compound	space group	case	theory	remark	formation energy [eV]
hexagonal Li2IrSi3	P6_3/mmc	neutral silicon on the lithium site, 36-atom cell, from the pure elements	PBEsol	-	1.54
Sc5Pd2As	Fmmm	neutral As-on-Pd antisite, 32-atom cell, from the pure elements	HSE06	doubtful: it includes the strain energy of another functional's geometry	-0.60
Pt2NiCuAl6	P3m1	neutral Pt interstitial, 30-atom cell, from the pure elements	PBEsol	-	-1.68
tetragonal Ti4MoCu3	P4/mmm	neutral molybdenum vacancy, 32-atom cell, from the pure elements	SevenNet-0 (machine-learned potential)	-	1.50
LaTlI	-	neutral lanthanum vacancy in a sheet, 24-atom cell, from the pure elements	PBEsol	-	3.39
trigonal TlGeVCl6	P312	neutral lithium at an interstitial site, 27-atom cell, from the pure elements	r2SCAN+rVV10	doubtful: it includes the strain energy of another functional's geometry	-2.73
orthorhombic HfSn2GeO8	Immm	neutral oxygen vacancy (next to 1 Ge, 1 Hf and 1 Sn), 24-atom cell, from the pure elements	SCAN	doubtful: it includes the strain energy of another functional's geometry	4.51
monoclinic MgZr3Ni8	Cm	neutral zirconium vacancy (next to 3 Mg, 12 Ni and 1 Zr), 36-atom cell, from the pure elements	PBEsol	doubtful: it relaxed to a cell whose proportions differ from the given one's by over 8%	2.03